The etch step (*O)2Si(OH)2 + H2O(g) → (*O)Si(OH)3 + *OH (H2O breaking the Si-O back bond; once the site has reacted with 1 H2O) on a-SiO$_2$ surface with OH coverage of 4.1 nm⁻² (at the Si that starts bonded to O at 1.62, O at 1.63, O at 1.63 and O at 1.64 Å, whose 1.63 Å bond breaks, 1.45 nm² cell) was studied in r2SCAN+rVV10 (remark: one patch of a glass that a learned potential made; one site of one small amorphous model; the surface is metastable, as it has a lower form), where its calculated initial thin-slab band gap including surface states equals 5.99 eV, its calculated gap between the highest occupied and lowest unoccupied levels of the thin slab at the TS, including surface states equals 5.77 eV and its calculated E$_g$ of the thin slab with adsorbed products, surface states included equals 6.11 eV.
Within r²SCAN, an O atom (bonded to 1 Ga and 2 Zn; 3.02 Å from the defect) at an O vacancy holding one H (charge +1; as H on metal; the missing O was bonded to 3 Ga; nearest metals Ga at 1.6 Å, Ga at 2.1 Å, Ga at 2.7 Å, Ga at 2.8 Å and In at 3.3 Å) in a-InGaZnO$_4$ (cooling rate 3 K/ps) (remark: such values missed their lab check; a learned potential made the glass; includes a lasting rearrangement of the glass) is found to have a ¹⁷O QCC (C_Q) of 3.20 MHz and a quadrupolar asymmetry of 0.23.